Computed values

ZnCd2MgS4 (P-42m) / GGA-PBEsol / cell volume per atom: 22.7 A^3/atom
Sc2CrAuC (Cmmm), spins up-up-down / LDA (remark: doubtful) / net spin moment: 0.10 μB per atom
AlHg2CuSe4 (I-42m) / OFR2 (remark: doubtful: it includes the strain energy of another functional's geometry) / ΔHf: -0.43 eV/atom
SnVS2Se2 (P-3m1) / HSE / net spin moment: 0.17 μB per atom
YCa2Se3 (P-3m1), on the lattice of Ca2YS3 / r²SCAN / incompressibility: 100 GPa
ZrHf3Se3Te5 (P3m1) / optPBE-vdW / ΔHf: -1.04 eV/atom
HgPbSe2 (P3m1) / LDA / calculated direct gap Eg,dir: 0.455 eV
PdSrF6 (R-3) / HSE / calculated energy gap: 4.63 eV